Calculated properties

Within r2SCAN meta-GGA, Cs2MnCrS4 [C2] is found to have a largest local moment of 3.98 μB and a magnetisation μ0M of 0.32 T.

Within r2SCAN meta-GGA, SrPd2Hg [Fm-3m] is found to have a volume of 21 Å³ per atom.

Within r2SCAN meta-GGA, Li2Co3FeO8 [R-3m] is found to have a D_calc of 4.93 g/cm^3, an energy relative to competing phases of 6 meV per atom, a crystal binding energy relative to isolated atoms of 4.78 eV per atom and an electronic DOS g(EF) of 0.15 per eV per atom.

Within optB86b-vdW, BPN2F2 [P-421m] is found to have a formation enthalpy of -1.5 eV per atom.

Within r2SCAN meta-GGA, Cs3RhPb4 [P4/mmm] is found to have a volume of 50 Å³ per atom.

Al3CrO6 [R-3] was studied in r2SCAN+U, where its volume equals 9 Å³ per atom.

Within r2SCAN meta-GGA, alpha-Sn2P2O7 [P21/c] is found to have a magnetic moment per atom of 0.0 μB/atom.

Zr2Fe9Si8 [P6/mmm] was studied in r2SCAN meta-GGA, where its formation enthalpy equals -0.4 eV per atom.

Within DFT (PBE), NaCeSi2N4 [I-4] is found to have a bulk elastic modulus of 138 GPa.

Na2ThTeO6 [P21] was studied in r2SCAN meta-GGA, where its D_calc equals 6.21 g/cm^3, its energy relative to competing phases equals 30 meV per atom and its crystal binding energy relative to isolated atoms equals 5.06 eV per atom.

LiScPd2 [Fm-3m] was studied in r2SCAN meta-GGA, where its magnetic moment per atom equals 0.0 μB/atom.

CaBiO2Cl [P21/m] was studied in HSE06 hybrid DFT, where its theoretical smallest direct band-gap energy Eg,dir equals 4.64 eV, its D_calc equals 5.25 g/cm^3 and its energy relative to competing phases equals 19 meV per atom.

Within r2SCAN+rVV10, ordered NiSe1.5S0.5 [R-3] is found to have a volume of 17 Å³ per atom.

Within HSE06 hybrid DFT, LiS [I4/mcm] is found to have a theoretical smallest direct band-gap energy Eg,dir of 3.37 eV, a D_calc of 1.57 g/cm^3 and an energy relative to competing phases of 136 meV per atom.

CoNi3Be4 [P4/mmm] was studied in r2SCAN meta-GGA, where its D_calc equals 6.55 g/cm^3, its energy relative to competing phases equals -20 meV per atom, its crystal binding energy relative to isolated atoms equals 4.66 eV per atom and its electronic DOS g(EF) equals 0.16 per eV per atom.

Within r2SCAN+rVV10, LuBiO2Cl2 [Pmma] is found to have a D_calc of 7.81 g/cm^3 and a crystal binding energy relative to isolated atoms of 5.01 eV per atom.